Calculated properties

At the r²SCAN level, Zr2HfSiC4(11-20) (space group #156) (film 5.2 angstroms in thickness) shows an IP of 3.11 eV. According to r²SCAN, a two-dimensional crystal of GaSF (remark: doubtful) has an IP of 7.40 eV. According to HSE12s, the (11-20) surface of KBaBi (space group P63/mmc) (12.1 Å film) has an IP of 2.68 eV. According to r²SCAN, alpha-copper(II) orthovanadate(001) (film 18.2 angstroms in thickness) has an IP of 6.57 eV. According to LDA, a (110) film of InP (about 10 Å thick, with Sb for the outermost P) has an IP of 4.47 eV. According to HSE06, the (0001) surface of CmCl3 (space group P63/m) (8.2 Å film) has an IP of 7.78 eV. According to r²SCAN, the (11-20) surface of K3LaBr6 (space group R-3) (16.5 Å film) has an IP of 6.44 eV. According to LDA, scandium sesquisulfide(010) (space group #70) (film 7.7 angstroms in thickness) has an IP of 5.71 eV. According to optB88-vdW, lanthanum orthoantimonate(001) (space group #88) (film 11.6 angstroms in thickness) has an IP of 7.06 eV. At the LDA level, Li6NCl3(11-20) (space group #164) (film 7.2 angstroms in thickness) shows an IP of 3.81 eV. At the r²SCAN+rVV10 level, the (010) surface of Mg2GeSiO6 (space group P21/c) (5.0 Å film) shows an IP of 6.35 eV. At the HISS level, the (010) surface of GaAl3P2Sb2 (space group Cm) (4.1 Å film) shows an IP of 6.11 eV. At the HSE06 level, a two-dimensional crystal of ordered MoSSe0.5Te0.5 (remark: doubtful) shows an IP of 5.42 eV. According to HISS+SOC, ordered Mg0.25Hg0.75S0.75Se0.25(11-20) (space group #160) (film 10.4 angstroms in thickness) has an IP of 6.36 eV. At the TASK level, GaFrS2(001) (space group #15) (film 8.2 angstroms in thickness) shows an IP of 5.41 eV. At the PBEsol level, the (10-11) surface of Li4BaBi2 (space group R-3m) (12.4 Å film) shows an IP of 3.16 eV. According to r²SCAN+rVV10+SOC, a sheet of Ge4SSe2Te (space group Pm) (3 layers) (remark: doubtful) has an IP of 4.61 eV. According to optPBE-vdW, ordered Ga0.4Al0.6N(001) (space group #139) (film 10.3 angstroms in thickness) has an IP of 5.11 eV. According to r²SCAN+D3(BJ), a sheet of WSSe (space group Pm) (2 layers) (remark: doubtful) has an IP of 5.30 eV. At the LDA level, ordered Ga0.5Al0.5As0.5Sb0.5(11-20) (space group #160) (film 8.4 angstroms in thickness) shows an IP of 5.03 eV. At the r²SCAN+rVV10 level, a sheet of ZrTeHI (remark: doubtful) shows an IP of 4.60 eV. At the PBEsol level, MgNaSb(101) (space group #129) (film 11.8 angstroms in thickness) shows an IP of 4.67 eV. At the r²SCAN+rVV10 level, osmium ditelluride(010) (space group #58) (film 16.0 angstroms in thickness) shows an IP of 4.88 eV. At the HSE06 level, a (311)-oriented film of lithia (~14 Å thick, outermost Li replaced by Na) shows an IP of 3.48 eV. According to v2-sregTM, a two-dimensional crystal of SbGaSe2Te (space group #6) (2 ML) (remark: doubtful) has an IP of 5.70 eV. According to PBEsol, NpCs2Br6(111) (space group #225) (film 19.0 angstroms in thickness) (remark: doubtful: the run may have ended in a false, metastable or unconverged electronic or spin state) has an IP of 4.93 eV. According to HSE06, RuSbAs(110) (space group #14) (film 12.4 angstroms in thickness) has an IP of 4.94 eV. According to r²SCAN, SrTeF6(100) (space group #12) (film 8.9 angstroms in thickness) has an IP of 7.76 eV. According to r²SCAN+D3(BJ)-ATM, a two-dimensional crystal of Te2As2S (space group #2) (1-layer-thick film) has an IP of 5.28 eV. According to PBEsol, the (100) surface of tetragonal CsAuBr3 perovskite (space group I4/mmm) (7.6 Å film) has an IP of 6.45 eV. At the PBEsol+D3 level, a sheet of Li2TeI6 shows an IP of 6.41 eV. According to HSE06, WPtSrO6(11-20) (space group #149) (film 5.2 angstroms in thickness) (remark: doubtful: a missing or small moment may come from starting with too little spin, or none) has an IP of 6.85 eV.